First-principles data

Zr12Sn2TaMoO32 (Fmm2) / r²SCAN (remark: the magnetic order is undecided) / magnetization M: 0.1 μ_B/atom
Zr11VO24 (P1, No. 1) / r2SCAN+U (remark: the magnetic order is undecided) / magnetization M: 0.0 μ_B/atom
Lu2InSi2 (P4/mbm, No. 127) / r²SCAN / magnetization M: 0.0 μ_B/atom
ScHfCu2As3 (R3m, No. 160) / r²SCAN / magnetization M: 0.0 μ_B/atom